DFT results

Q: What does r2SCAN+rVV10 give for one Pt adatom on strained Cu(100) (εxx = εyy = +3%)?
A: The energy change on exchange with a surface atom is -0.510 eV.